{"compound": "substitutional Nb at the Mo site in a freestanding 2H-MoS2 monolayer under a compressive biaxial strain of 2%", "method": "HSE06", "remark": "not checked against measurements", "neutral-defect formation energy versus bcc Nb and bcc Mo [eV]": -0.09}
{"compound": "c-elemental silicon", "system": "complex of a substitutional As impurity and a substitutional Pt impurity, charge -1, spin 1, about C3v symmetry, nucleus: Si with 4 Si at 2.35 to 2.36 Å, 5.99 Å from the atom with the most spin, mean of 3 alike", "method": "r2SCAN on HSE06 geometries", "remark": "the ground state is unsure; sensitive to the k-mesh", "site spin magnetisation (Voronoi-cell integration) [electrons]": 0.014}
{"compound": "substitutional nitrogen impurity (N_O) in low-density (5.53 g cm⁻³) amorphous InGaZnO4", "system": "O site originally coordinated by Ga (1.87 Å) and three In (2.11, 2.24 and 2.42 Å)", "method": "r2SCAN", "remark": "a learned potential made the glass; not checked against measurements, and a related check on crystals missed; a single hole may be bound too weakly; one site in one model; includes a lasting rearrangement of the glass", "charge-state transition level (+1/0) under the CBM [eV]": 0.12, "charge-state transition level (+1/0) referenced to the VBM [eV]": 1.13}
{"compound": "Ru(0001) with one hcp-bound O atom per four top-layer Ru atoms (2×2 periodicity)", "system": "O atom (bonded to C) of intact adsorbed CO2, surface coverage 0.99 nm⁻²", "method": "PBEsol ΔSCF on r2SCAN+rVV10 geometries", "remark": "not checked against measurements", "O 1s core-electron binding energy shift (ΔCEBE) relative to O bound to C in an isolated CO2 molecule once the adsorbate-free substrate's work function is added [eV]": -2.17}
{"compound": "aqueous equilibrium [Co(H2O)6]²⁺ + C10H12N2O8⁴⁻ ⇌ [Co(C10H12N2O8)(H2O)]²⁻ + 5 H2O", "system": "ligand, in any protonation state: ethylenediaminetetraacetate", "method": "ωB97M-V/C-PCM//B3LYP-D4 with no outer waters", "remark": "the same calculation in ωB97M-V/SMD missed its lab check", "binding constant expressed as log10 K at 25 °C": 54.8}
{"compound": "aqueous [Bi(C6H4O2)(H2O)3]⁺", "system": "roughly square pyramidal, singlet, ligand bound by 2 phenolic O; ligand, in any protonation state: catecholate", "method": "ωB97M-V/SMD//B3LYP-D4 with no outer waters", "energy of the highest occupied molecular orbital [eV]": -7.902, "LUMO energy (may be a diffuse state) [eV]": 0.449, "implicit solvation energy [kJ mol⁻¹]": -374.4, "dipole moment about the center of mass [D]": 12.70}
{"compound": "bare InP(110)", "system": "C atom (in C2H6Ga; bonded to 3 H and Ga; one of 2 alike) of reacted GaMe3 (split into C2H6Ga (on P) and CH3 (on In)), coverage 0.68 per nm²", "method": "PBEsol ΔSCF on r2SCAN+rVV10 geometries", "remark": "not checked against measurements; other products may be lower", "E_B(C 1s) − E_B(C 1s, C bonded to 3 H and Ga in gas-phase GaMe3) [eV]": -0.81}
{"compound": "the reaction MoI2* + H* → MoI* + HI* on Mo/N-terminated β-Mo2N(001)", "method": "optB88-vdW//rev-vdW-DF2", "remark": "the same calculation in rev-vdW-DF2 missed its lab check; the program warned about an electronic state; probably too high; only an estimate, as no saddle converged", "energy barrier measured from the isolated adsorbed reactants [eV]": 2.26}
{"compound": "amorphous Si2N2O with 1.7 NH2, 3.4 OH and 3.4 NH per nm²", "system": "reaction O-H* + MoO2Cl2 → O-MoO2Cl* + HCl at a full inhibitor layer of (dimethylamino)trimethylsilane (bound by SiMe3(NMe2) + H* → SiC3H9* + C2H7N; 2.5 per nm²), 1.18 nm² cell, gas at 10 Pa", "method": "transition-state theory on HSE06-D3(BJ)//r2SCAN+rVV10", "remark": "not checked against measurements; its edge-sharing tetrahedra may be unusually reactive; one patch of a glass that a learned potential made; the slab has a lower form; with estimated vibrations", "log10 of the net rate per site in s⁻¹ at 250 °C, ignoring competing reactions": -9.2, "log10 of the net rate per site in s⁻¹ at 400 °C, ignoring competing reactions": -7.5, "log10 of the net rate per site in s⁻¹ at 550 °C, ignoring competing reactions": -6.3}
{"compound": "Al2O3/SiO2 on Si(001)", "system": "O atom (bonded to 2 Si at 1.62 to 1.63 Å with an angle of 114°; 1.9 Å into the amorphous SiO2 from the SiO2/Al2O3 interface nearest the channel's upper face) in a stack", "method": "r2SCAN ΔSCF on HSE06 geometries", "remark": "atoms' shifts narrowly missed their lab check; one small model of the interface", "O 1s CLS (ref. mean BE inside a-SiO2 on the upper channel surface) [eV]": 0.25}
{"compound": "the gas-phase ion-pair formation e⁻ + HfOBr → HfBr⁺ + O⁻ + e⁻", "method": "B2GP-PLYP-D3(BJ)//ωB97X-D3(BJ)", "remark": "not checked against measurements", "reaction threshold energy from thermochemistry at 0 K [eV]": 13.24}
{"compound": "amorphous SiO2 with 4.1 OH per nm²", "system": "reaction O-H* + Ru(C6H6)(chd) → O-Ru(C6H6)(chd·H)* (Ru(C6H6)(chd) = (benzene)(1,3-cyclohexadiene)ruthenium) at a full inhibitor layer of (dimethylamino)trimethylsilane (bound by SiMe3(NMe2) + H* → SiC3H9* + C2H7N; 2.8 per nm²), 1.45 nm² cell", "method": "ωB97M-V//r2SCAN+rVV10", "remark": "not checked against measurements; a spectator ligand has slipped on or left its metal; one patch of a glass that a learned potential made; the slab has a lower form", "ΔE_TS (vs. separated reactants) [eV]": 2.90, "activation energy from the adsorbed state [eV]": 3.67, "shift of the transition-state energy by the inhibitor, inhibited less uninhibited surface, each at its best site [eV]": 3.22, "reaction energy from the separated reactants to the adsorbed products [eV]": 2.14}
{"compound": "Al-terminated CsCl-type NiAl(100) with one surface Al vacancy per cell", "system": "cell cross-section parallel to the surface: 131 Å²", "method": "r2SCAN + Boltzmann transport", "remark": "this method missed its lab check on pure metals", "surface diffuseness 1 − p (0 = fully specular)": 0.279, "excess resistivity × film thickness per surface, thick-film limit [μΩ cm nm]": 3.17, "diffuse electron scattering cross section per defect [Å²]": 33.6, "increase in ρt over the clean surface, normalized to 1 defect per nm² [μΩ cm nm]": 3.83}
{"compound": "SrSnO3 in its perovskite form", "system": "coherently strained (111) film, biaxial ε_∥ = +2%, P21/c symmetry, referred to pseudocubic axes with c ≥ b ≥ a", "method": "LDA", "remark": "the same calculation in PBEsol on the r2SCAN+rVV10 structure missed its lab check", "ε_∞,aa": 4.48, "relative permittivity at optical frequencies for E ∥ b": 4.48, "optical dielectric constant along the c axis": 4.47}
{"compound": "HF/hydroxylated Y2O3(111) (bixbyite, 4.1 HF per nm² adsorbed on a surface with 3.1 bridging OH per nm²)", "system": "1.94 nm² supercell", "method": "r2SCAN+rVV10", "initial-state mean Bader charge of the surface oxygen atoms that go on to bond 1 added H [e]": -1.47, "mean atoms-in-molecules (AIM) Bader charge after the modification for surface O having 1 added H in its coordination shell [e]": -1.36, "mean O–Y back-bond length before modification, for back bonds that stay intact, surface O bonded to 1 of the added H [angstrom]": 2.225, "mean interatomic distance along intact O–Y back bonds in the modified surface, for surface O binding 1 added H [angstrom]": 2.470}
{"compound": "wurtzite gallium mononitride", "system": "O at an interstitial site, charge -1, spin 1/2, about Cs symmetry, nucleus: N with 4 Ga at 1.83 to 2.27 Å and 1 O at 2.10 Å, with the most spin", "method": "HSE06", "remark": "this charge is never the stable one", "¹⁴N Fermi contact hyperfine constant [MHz]": 25.4, "¹⁴N anisotropic hyperfine constant b (A∥ = a + 2b) [MHz]": 32.2, "quadrupolar coupling constant C_Q for nitrogen-14 [MHz]": 3.15, "quadrupole asymmetry parameter": 0.07, "site spin magnetisation (Voronoi-cell integration) [electrons]": 0.609, "N_s↑ − N_s↓ in the atom's PAW sphere [electrons]": 0.017}
{"compound": "surface reaction cyclo[CH2CH2CH2CH2CH](ads) → cyclo[CH2CH2CH2CHCH](ads) + H(ads) on Ir(211)", "method": "rev-vdW-DF2", "r(C···H) of the scissile bond in the transition structure [angstrom]": 1.40, "ν_imag of the transition state (magnitude, slab frozen) [cm-1]": 541, "net charge on the adsorbate at the saddle point (Bader partitioning) [e]": 0.01, "ΔZPE‡ (forward) [eV]": -0.06}
{"compound": "amorphous Al2O3 with 7.2 OH per nm²", "system": "reaction InMe3 → InC2H6* + CH3* (InMe3 = trimethylindium), 1.11 nm² cell, gas at 10 Pa", "method": "transition-state theory on rev-vdW-DF2//r2SCAN+rVV10", "remark": "this method missed its lab check on sticking probabilities; includes a surface proton's move; one patch of a glass that a learned potential made; the slab has a lower form", "lg(k/s⁻¹) for the reaction starting from the adsorbed state, 250 °C": 9.1}
{"compound": "gaseous AlMeCl2", "system": "name: dichloro(methyl)aluminium", "method": "ωB97X-D3(BJ)", "r(Al-C) [angstrom]": 1.928, "distance from central Al to ligand Cl [angstrom]": 2.088, "smallest carbon–aluminum–chlorine angle [°]": 121, "largest ∠C–Al–Cl [°]": 122, "∠Cl–Al–Cl [°]": 116}
{"compound": "Ir(001)/wz-AlN(0001)/Ir(001) heterostructure under short-circuit conditions", "system": "8 cation planes thick, fcc Ir strained to fit the film, abrupt single-domain model, at the interface that the polarization points toward", "method": "r2SCAN+rVV10", "remark": "not checked against measurements", "distance along the interface normal from the film's last cations to the 1st electrode layer [angstrom]": 2.47, "vertical buckling in the electrode's terminating layer at the interface [angstrom]": 0.06, "areal Bader charge density of the nearer half of the electrode [e/nm²]": -6.35, "mean Bader charge on the outermost nitrogen atoms of the film [e]": -2.37, "greatest out-of-plane protrusion of the film's N atoms past its interfacial cation layer [angstrom]": -0.61}
{"compound": "P42/nmc-phase HfO2 whose cation sites are 18.8% Sb and whose O sites are 4.69% vacant, the vacancies compensating the dopant", "system": "fully relaxed Hf26Sb6O61 supercell, one special quasi-random structure", "method": "r2SCAN+rVV10", "remark": "the tetragonal cell is distorted, and is tetragonal only on average", "effective coordination number (ECN) of Sb": 3.8, "average bond distance of Sb to its bonded neighbors [angstrom]": 2.084, "effective coordination number (ECN) of Hf": 6.4, "average bond distance of Hf to its bonded neighbors [angstrom]": 2.127, "effective coordination number (ECN) of O": 3.2, "average bond distance of O to its bonded neighbors [angstrom]": 2.124}
{"compound": "bare W(110)", "system": "F atom (bonded to 2 W of the surface) of reacted SF6 (split into FS (on W) and 5 × F (on W)), coverage 0.88 per nm²", "method": "RPBE ΔSCF on r2SCAN+rVV10 geometries", "remark": "not checked against measurements; other products may be lower", "F 1s core-electron binding energy shift (ΔCEBE) relative to F bound to S in an isolated SF6 molecule once the adsorbate-free substrate's work function is added [eV]": -5.46}
{"compound": "dissociative electron attachment to gas-phase Ni(CO)2(OH2) producing Ni(CO)(OH2)⁻ and CO", "method": "B2GP-PLYP-D3(BJ)//ωB97X-D3(BJ)", "remark": "not checked against measurements", "reaction threshold energy from thermochemistry at 0 K [eV]": 1.09}
{"compound": "layered hexagonal AlN doped with 16.7 cat% B, held flat", "system": "epitaxial constraint: wurtzite-phase (0001), biaxial strain +3%, single quasirandom configuration, Al40B8N48", "method": "PBEsol", "remark": "not checked against measurements", "energy referenced to the wurtzite film [meV per formula unit]": 237.2}
{"compound": "amorphous phase of In-Ga-Zn-O with 4:1:1 cation stoichiometry", "system": "O atom (bonded to 3 In; 3.76 Å from the defect) at interstitial H (charge -1; as H on metal; nearest metals Zn at 1.7 Å, Ga at 1.7 Å, Zn at 2.3 Å, Zn at 2.7 Å and Ga at 3.1 Å)", "method": "HSE06 on r2SCAN geometries", "remark": "such values missed their lab check; a learned potential made the glass; usually not the lowest form at this charge", "nuclear quadrupole coupling constant C_Q of ¹⁷O [MHz]": 4.31}
{"compound": "rock salt Al0.75Sc0.25N with Y on 4.17% of the cation sites", "system": "stress-free, one quasi-random Al34Sc12Y2N48 cell", "method": "HSE06 on r2SCAN+rVV10 geometries", "remark": "the same calculation in r2SCAN+rVV10 missed its lab check", "E − E_wz [meV per formula unit]": 195.8}
{"compound": "gaseous RuCl2(CO)", "system": "name: carbonyldichlororuthenium", "method": "ωB97M-V//ωB97X-D3(BJ)", "remark": "not checked against measurements; a ground state's spin is unsure", "first adiabatic ionization energy [eV]": 9.28}
{"compound": "wurtzite-type AlN containing Hf at 12.5% of cation sites and charge-balancing cation vacancies at 4.17% of cation sites", "system": "fully relaxed Al40Hf6N48 supercell, one special quasi-random structure", "method": "HSE06", "remark": "the same calculation in r2SCAN+rVV10 missed its lab check", "high-frequency dielectric constant perpendicular to the c axis": 4.46, "ε_∞ parallel to c": 4.66}
{"compound": "a-Ga2O3", "system": "O atom (bonded to 3 Ga; 2.33 Å from the defect) at an O vacancy holding two H (charge 0; as two H on metals; the missing O was bonded to 4 Ga; nearest metals Ga at 1.8 Å, Ga at 2.1 Å, Ga at 2.2 Å, Ga at 2.3 Å and Ga at 3.2 Å)", "method": "HSE06 on r2SCAN geometries", "remark": "such values missed their lab check; a learned potential made the glass", "nuclear quadrupole coupling constant C_Q of ¹⁷O [MHz]": 4.47}
{"compound": "GaAs (F-43m) with Ge on 3.7% of the Ga sites (8.1×10²⁰ cm⁻³)", "system": "periodic array of neutral dopants, at the undoped r2SCAN lattice, no spin-orbit coupling", "method": "r2SCAN", "remark": "not checked against measurements; its carriers are neither clearly free nor bound", "energy of the L valley above the CBM (undoped) [eV]": 0.410}
{"compound": "zinc-blende GaAs", "space_group": "F-43m", "system": "interstitial Fe, charge +1, 3 unpaired electrons, no free-carrier scattering, 1e20 defects/cm³, 300 K, relaxation-time approximation", "method": "r2SCAN + T-matrix and Boltzmann transport", "remark": "this method missed its lab check on dopants that give free carriers; the defect's scattering is probably a little low; leaves out scattering by the defect's spin or reorientation", "phonon frequency at 50% cumulative lattice thermal conductivity [THz]": 1.9, "phonon mean free path (MFP) at which cumulative κ reaches 50% of the total [nm]": 97}
{"compound": "CNC(CH3)(O)NC* → CH3C(O)NC* + CN* on Rh(111)", "method": "harmonic transition-state theory on rev-vdW-DF2", "remark": "this method missed its lab check on barriers", "log10 of the rate constant of the forward reaction in s⁻¹ at 200 °C": 12.7, "log10 of the rate constant of the forward reaction in s⁻¹ at 300 °C": 12.8, "log10 of the rate constant of the forward reaction in s⁻¹ at 400 °C": 12.9, "300 °C reverse rate constant per site at unit coverages, log10(k/s⁻¹)": 4.3}